r2SCAN meta-GGA gives Be3N2 (space group R-3c) a theoretical density of 2.76 g/cm^3 and an E_coh per atom of 5.18 eV per atom. Experiment gives Be3N2 (α, Ia-3) a density of 2.709 g/cm³ (pycnometric).
DFT (PBEsol) predicts that NaMgTiTaO6 (space group R3) has a theoretical density of 5.65 g/cm^3 and a signed distance to the hull of all other phases (positive above) of 51 meV atom⁻¹.
r2SCAN meta-GGA predicts that TlRuO3 (space group Fd-3m) has a theoretical density of 8.64 g/cm^3, a signed distance to the hull of all other phases (positive above) of 9 meV atom⁻¹, an E_coh per atom of 4.42 eV per atom and a total DOS at the Fermi energy of 0.27 per eV per atom.
r2SCAN meta-GGA predicts that Ag6 La1 Ti1 (space group P6₃/mmc) has a theoretical density of 8.53 g/cm^3, a signed distance to the hull of all other phases (positive above) of 224 meV atom⁻¹, an E_coh per atom of 3.17 eV per atom and a total DOS at the Fermi energy of 0.60 per eV per atom.
r2SCAN+rVV10 gives KBa4Bi3O (space group I4/mcm) a theoretical density of 6.06 g/cm^3, a signed distance to the hull of all other phases (positive above) of -35 meV atom⁻¹ and an E_coh per atom of 3.75 eV per atom.
r2SCAN+rVV10 gives Li1 Mg3 Sb3 (space group P2₁/m) a theoretical density of 3.99 g/cm^3, an E_coh per atom of 2.53 eV per atom and a total DOS at the Fermi energy of 0.425 per eV per atom.
r2SCAN+U predicts that Fe1 In1 Ni1 O4 (space group P2₁/m) has a theoretical density of 5.90 g/cm^3 and a signed distance to the hull of all other phases (positive above) of 62 meV atom⁻¹.
r2SCAN+U gives Ba1 F6 Sr1 Ti1 (space group P2/c) a theoretical density of 4.25 g/cm^3 and a signed distance to the hull of all other phases (positive above) of 70 meV atom⁻¹.